{"compound": "amorphous SiOCN with 11% H (modelled as Si40O40N18C10H14)", "system": "reaction Si-O + H2S → Si-SH + H-O of one molecule with one Si-O bond, lowest found in a search over such bonds", "method": "rev-vdW-DF2 on r2SCAN+rVV10 geometries", "remark": "barely checked against measurements; the glass is a bond-switching model; probably about 0.2 eV too low, to judge by coupled cluster on molecules", "transition-state energy (relative to the free gas and the empty glass) [eV]": 0.86}
{"compound": "amorphous phase of ZnSnO₃", "system": "reaction Zn-O + NH3 → Zn-NH2 + H-O of one molecule with one Zn-O bond, at one 1.96 Å bond picked for a low product, with the attacked Zn bonded to 4 O, and the leaving O to 3 Zn and 1 Sn at angles of 98°, 109° and 148° to the bond", "method": "r2SCAN on r2SCAN+rVV10 geometries", "remark": "barely checked against measurements; a learned potential made the glass; other bonds change too; probably about 0.2 eV too low, to judge by coupled cluster on molecules; the search is unsure in glasses with a metal; the attacked bond doesn't fully break; includes a lasting rearrangement of the glass", "transition-state energy (relative to the free gas and the empty glass) [eV]": 1.97}
{"compound": "silicon-rich hydrogenated amorphous silicon nitride (SiN:H) with 13% H (modelled as Si52N56H16)", "system": "reaction Si-Si + H2 → Si-H + H-Si of one molecule with one Si-Si bond, at one 2.37 Å bond picked as typical, with the attacked Si bonded to 2 N and 2 Si, and the leaving Si to 1 H, 2 N and 1 Si at angles of 100°, 114° and 119° to the bond", "method": "PBE0-D3(BJ) on r2SCAN+rVV10 geometries", "remark": "barely checked against measurements; the glass is a bond-switching model; other bonds change too; probably about 0.2 eV too low, to judge by coupled cluster on molecules; the highest of 2 saddles; a higher saddle may lie on the way", "transition-state energy (relative to the free gas and the empty glass) [eV]": 2.67, "activation barrier (from the molecule's lowest state beside the bond) [eV]": 2.84}
{"compound": "a-SiCN:H (21 at.% H, Si₄₆N₃₂C₂₆H₂₈)", "system": "reaction Si-N + H2 → Si-H + H-N of one molecule with one Si-N bond, one representative 1.81 Å bond, attacked Si coordinated by 3 N and 1 C, leaving N by 3 Si at 113° and 121° to that bond", "method": "r2SCAN on r2SCAN+rVV10 geometries", "remark": "barely checked against measurements; the glass is a bond-switching model; other bonds change too; this glass's gap and easiest reactions may be those of defects; probably about 0.2 eV too low, to judge by coupled cluster on molecules", "transition-state energy (relative to the free gas and the empty glass) [eV]": 2.57, "activation barrier (from the molecule's lowest state beside the bond) [eV]": 1.90}
{"compound": "amorphous phase of Hf₂Si₂O₅N₂", "system": "reaction Si-O + H2 → Si-H + H-O of one molecule with one Si-O bond, minimum over the sampled bonds of this type", "method": "r2SCAN on r2SCAN+rVV10 geometries", "remark": "barely checked against measurements; a learned potential made the glass; probably about 0.2 eV too low, to judge by coupled cluster on molecules; the search is unsure in glasses with a metal; the attacked bond doesn't fully break; a higher saddle may lie on the way", "transition-state energy (relative to the free gas and the empty glass) [eV]": 1.43}
{"compound": "CH₂-bridged OSG (SiCOH) with CH₂ at 25% of the bridging sites (modeled as Si₃₂C₁₆O₄₈H₃₂)", "system": "reaction Si-C + H2S → Si-SH + H-C of one molecule with one Si-C bond, scission of one 1.9 Å bond chosen for its low-energy product, with 1 O and 3 C around the attacked silicon and 2 H and 2 Si around the leaving carbon, whose other bonds lie 108°, 109° and 117° from it", "method": "PBE0-D3(BJ) on r2SCAN+rVV10 geometries", "remark": "barely checked against measurements; the glass is a bond-switching model; probably about 0.2 eV too low, to judge by coupled cluster on molecules", "transition-state energy (relative to the free gas and the empty glass) [eV]": 2.50, "activation barrier (from the molecule's lowest state beside the bond) [eV]": 2.68}
{"compound": "amorphous phase of SrTiO₃", "system": "reaction Ti-O + H2 → Ti-H + H-O of one molecule with one Ti-O bond, minimum over the sampled bonds of this type", "method": "PBE0-D3(BJ) on r2SCAN+rVV10 geometries", "remark": "barely checked against measurements; a learned potential made the glass; probably about 0.2 eV too low, to judge by coupled cluster on molecules; the search is unsure in glasses with a metal; reducing the cations instead may be far more favourable; the attacked bond doesn't fully break", "transition-state energy (relative to the free gas and the empty glass) [eV]": 0.62}
{"compound": "amorphous phase of GeSe₂", "system": "reaction Se-Se + HCl → Se-Cl + H-Se of one molecule with one Se-Se bond, minimum over the sampled bonds of this type", "method": "r2SCAN on r2SCAN+rVV10 geometries", "remark": "barely checked against measurements; a learned potential made the glass; probably about 0.2 eV too low, to judge by coupled cluster on molecules; the attacked bond doesn't fully break", "transition-state energy (relative to the free gas and the empty glass) [eV]": 1.22}
{"compound": "otherwise H-passivated C(111) diamond surface", "system": "reaction B(CH3)3(g) → B(CH3)2* + CH3* (dissociative adsorption) at two neighbouring top atoms (bare C and bare C), A = 0.88 nm² per surface cell", "method": "rev-vdW-DF2//r2SCAN+rVV10", "remark": "r2SCAN+rVV10 missed its lab check on barriers; a spin crossing wasn't calculated; a structure isn't fully relaxed; its electronic state is in doubt", "transition-state energy (relative to the separated reactants) [eV]": -0.33}
{"compound": "α-cristobalite SiO2(101) with 4.9 NH2 per nm²", "system": "etch step (*O)3SiF + HF(g) + H2O(g) → (*O)2SiF2 + *OH + H2O(g) (HF breaking the Si-O back bond, with H2O as the proton's relay), 1.63 nm² cell", "method": "r2SCAN+rVV10", "remark": "this method missed its lab check on barriers; the surface is metastable, as it has a lower form", "transition-state energy (relative to the separated reactants) [eV]": 0.05, "reverse barrier (from the adsorbed products) [eV]": 0.54}
{"compound": "glassy phosphosilicate network of composition Si₃₂P₄O₇₄ with 0.125 P atoms per Si", "system": "reaction P=O + HCl → P(Cl)-OH of one molecule with one P=O bond, mean value for 3 representative bonds", "method": "rev-vdW-DF2 on r2SCAN+rVV10 geometries", "remark": "barely checked against measurements; the glass is a bond-switching model; probably about 0.2 eV too low, to judge by coupled cluster on molecules; many such bonds gave no path", "transition-state energy (relative to the free gas and the empty glass) [eV]": 1.21, "activation barrier (from the molecule's lowest state beside the bond) [eV]": 1.36}
{"compound": "BPSG dielectric containing three boron and two phosphorus atoms per 14 silicon atoms (represented by Si₂₈B₆P₄O₇₅)", "system": "reaction B-O + HBr → B-Br + H-O of one molecule with one B-O bond, at a representative 1.38 Å B–O bond, attacked B coordinated by 3 O, leaving O by 1 B and 1 P, B–O–P angle 142°", "method": "rev-vdW-DF2 on r2SCAN+rVV10 geometries", "remark": "barely checked against measurements; the glass is a bond-switching model; probably about 0.2 eV too low, to judge by coupled cluster on molecules; a higher saddle may lie on the way", "transition-state energy (relative to the free gas and the empty glass) [eV]": 1.57, "activation barrier (from the molecule's lowest state beside the bond) [eV]": 1.53}
{"compound": "amorphous phase of TeO₂", "system": "reaction Te-O + NH3 → Te-NH2 + H-O of one molecule with one Te-O bond, scission of a representative 1.99 Å bond, with 4 O around the attacked tellurium and 2 Te subtending 126° at the leaving oxygen", "method": "r2SCAN on r2SCAN+rVV10 geometries", "remark": "barely checked against measurements; a learned potential made the glass; probably about 0.2 eV too low, to judge by coupled cluster on molecules; a higher saddle may lie on the way", "transition-state energy (relative to the free gas and the empty glass) [eV]": 1.39, "activation barrier (from the molecule's lowest state beside the bond) [eV]": 1.36}
{"compound": "Si0.5Ge0.5(100)-(2×1), with one Cl on each dimer atom", "system": "etch step Cl(g) → Cl (on its neighbour Si), with none of the surface's bonds parted (the first reaction of Cl• near the Si-Si back bond of (*Ge)(*GeCl)(*Si)SiCl), 1.22 nm² cell", "method": "rev-vdW-DF2//r2SCAN+rVV10", "remark": "r2SCAN+rVV10 missed its lab check on barriers; another bond may react more easily; its electronic state is in doubt; one random arrangement of the alloy; semilocal DFT tends to lower or remove radicals' barriers; the etchant has already bound at the start; the saddle may be that of another motion; without the halogen atom's spin-orbit coupling", "transition-state energy (relative to the separated reactants) [eV]": -1.70}
{"compound": "amorphous phase of Zn₂SiO₄", "system": "reaction Si-O + NH3 → Si-NH2 + H-O of one molecule with one Si-O bond, attack at Si 4-fold coordinated by O, leaving O linked to 1 Si and 2 Zn at 119° and 123° to the reacting bond, one 1.65 Å bond chosen for low product energy", "method": "r2SCAN+rVV10", "remark": "barely checked against measurements; a learned potential made the glass; other bonds change too; probably about 0.2 eV too low, to judge by coupled cluster on molecules; the search is unsure in glasses with a metal", "transition-state energy (relative to the free gas and the empty glass) [eV]": 1.62}
{"compound": "borosilicate glass with four B to 15 Si (modelled as Si30B8O72)", "system": "reaction Si-O + HCl → Si-Cl + H-O of one molecule with one Si-O bond, at one 1.61 Å bond picked as typical, with the attacked Si bonded to 4 O, and the leaving O to 2 Si at an angle of 144° to the bond", "method": "r2SCAN on r2SCAN+rVV10 geometries", "remark": "barely checked against measurements; the glass is a bond-switching model; probably about 0.2 eV too low, to judge by coupled cluster on molecules", "transition-state energy (relative to the free gas and the empty glass) [eV]": 1.79, "activation barrier (from the molecule's lowest state beside the bond) [eV]": 1.98}